DFT results

transition-state theory on rev-vdW-DF2//r²SCAN+rVV10 run on a-HfO2 slab with 6.7 surface OH per nm², reaction O-H* + HfCpCl3 → O-Hf(C5H5)Cl2* + HCl (HfCpCl3 = trichloro(cyclopentadienyl)hafnium) at a full inhibitor layer of aniline (bound by aniline + OH* → C6H6N* + H2O; 4.2 per nm²), 1.19 nm² surface unit cell, gas-phase pressure of 10 Pa (remark: not checked against measurements; a higher saddle may lie on the way; from a constrained structure, not a true saddle; one patch of a glass that a learned potential made; the products lie above the transition state; with estimated vibrations) finished: log₁₀ of the net reaction rate per surface site (s⁻¹) at 150 °C, side reactions ignored = -28.6, log₁₀ of the net reaction rate per surface site (s⁻¹) at 250 °C, side reactions ignored = -23.7, log₁₀ of the net reaction rate per surface site (s⁻¹) at 350 °C, side reactions ignored = -20.3